First-principles data

freestanding ZrO$_2$ membrane with (001) faces and 2 cation layers, derived from the tetragonal P42/nmc polymorph, 2 O removed from each face of the 26 Å² slab cell with 2 F added for each one, indexed using cell edges of 3.6, 3.6 and 5.2 Å by r²SCAN+rVV10 (remark: not checked against measurements; the film left that phase as it relaxed, and what it became depends on the search) => slab excess energy over the bulk crystal and isolated HF and H$_2$O at 0 K, divided by the combined area of both faces -1.356 J m⁻², energy above the monoclinic bulk (space group P21/c), with HF and H$_2$O referenced to the free molecules at 0 K -1032.8 meV per cation, reaction energy relative to the bare film per O replaced by 2 F, consuming HF and releasing H$_2$O (negative if favorable) -2.325 eV, absolute vacuum-level difference between the two surfaces 0.00 eV
freestanding (011)-oriented HfO$_2$ thin film 8 cation layers thick, cut from the ferroelectric orthorhombic Pca2_1 phase, c as polar axis, peroxo groups on both surfaces from 3 additional O per 37 Å² on each by LDA on r²SCAN+rVV10 geometries (remark: not checked against measurements; includes the effect of the field from its faces' net charge) => surface excess energy per unit area relative to the parent crystal and gaseous O$_2$ at 0 K, averaged over both sides 2.049 J m⁻², ΔE vs. bulk m-phase (P21/c) and free O$_2$ at 0 K 642.2 meV per cation
freestanding (101)-oriented Hf$_{0.5}$Zr$_{0.5}$O$_2$ thin film 8 cation layers thick, cut from the ferroelectric orthorhombic Pca2_1 phase, spontaneous polarization along c, Hf and Zr on alternating atomic planes, 2:1 F-for-O exchange, 1 O replaced per 37 Å² of each surface by HSE06 on r²SCAN+rVV10 geometries (remark: not checked against measurements; includes the effect of the field from its faces' net charge; it may have no barrier to the lower form; only metastable) => slab excess energy over the bulk crystal and isolated HF and H$_2$O at 0 K, divided by the combined area of both faces 0.418 J m⁻², energy above the monoclinic bulk (space group P21/c), with HF and H$_2$O referenced to the free molecules at 0 K 186.6 meV per cation, reaction energy relative to the bare film per O replaced by 2 F, consuming HF and releasing H$_2$O (negative if favorable) -3.164 eV